First-principles data

At the PBE level, trigonal HfSi3C4 (space group P3m1) shows an a of 3.192 Å, a cell length c of 10.71 Å, a crystal density of 5.459 g/cm^3, a mean NN distance of 1.932 Å and a mean interatomic distance between hafnium and its 4 nearest neighbouring atoms of 2.119 Å.
At the r2SCAN+rVV10 level, hexagonal Cu6GaSn (space group P-6m2) shows a DOS near E_F (about ±0.4 eV) of 0.291 states/eV per atom.
At the PBEsol level, orthorhombic PbSiGe2 (space group Pmn21) shows a DOS near E_F (about ±0.2 eV) of 0.102 states/eV per atom.
At the PBE level, Si_Ge⁰ (site 2 of 3) in rhombohedral ordered Si0.5Ge0.375Sn0.125 (space group R3m) (32-atom cell) shows a calculated energy of the lowest unoccupied state relative to the highest occupied state of 0.130 eV.
According to LDA, the (100) surface plane of orthorhombic PtPdGeSi (space group Pmn21) (7.1 Å film) (remark: doubtful: it includes the strain energy of another functional's geometry) has an E_surf of 1.76 J/m^2.
According to PBEsol, Ta_Ge⁰ in orthorhombic ordered TaSi0.5Ge0.5 (space group Pmm2) (32-atom cell, from the pure elements) has an E_form of 0.82 eV.
According to PBE, the (10-11) surface of AlCu (space group R-3m) (9.6 Å film) (remark: doubtful) has a DOS near E_F (about ±0.2 eV) of 0.312 states/eV per atom.
At the WC level, N_O (next to 2 Mg and 3 Zn) in orthorhombic ordered Mg0.5Zn0.5O (space group Amm2) (under -0.5% of biaxial strain in the (10-10) plane, 1 in 16) (remark: doubtful) shows a net spin magnetization integrated over the cell of 0.279 Bohr magnetons and a maximum site-projected spin moment of 0.090 Bohr magnetons.
At the PBE level, the (010) surface plane of orthorhombic Hf4CN (space group Cmmm) (11.4 Å film) shows a DOS near E_F (about ±0.2 eV) of 0.743 states/eV per atom.
At the PBEsol level, P_C in anti-CdI2-type Ta2C (1 in 9) shows a DOS near E_F (about ±0.4 eV) of 0.328 states/eV per atom.
At the GLLB-SC level, monoclinic ordered WSe0.5Te1.5 (space group C2/m) shows an effective mass of electrons of 0.49 m_e.
At the PBEsol level, the (11-20) surface of Ni3N (space group P6322) (6.9 Å film) shows an E_vac − E_F of 4.34 eV.
At the PBEsol level, In_Cd in orthorhombic SrCdPI (space group Pmm2) (1 in 8) shows an a of 4.508 Å, a b of 4.962 Å, a cell length c of 6.913 Å, an average of the 2 shortest interatomic distances from the doping site of 2.543 Å and a lattice volume change on a per-atom basis of 0.518 %.
At the MACE-MPA-0 (machine-learned potential) level, monoclinic ordered Sn0.1Si0.9 (space group Cm) shows a volume per atom of 21.8 A^3/atom.
According to PBEsol, the (001) surface plane of marcasite FeTe2 (space group Pnnm) (11.5 Å film) (remark: doubtful) has an E_surf of 1.19 J/m^2.
At the PW91 level, the (100) surface plane of γ-TiCu (6.2 Å film) shows an E_vac − E_F of 3.06 eV.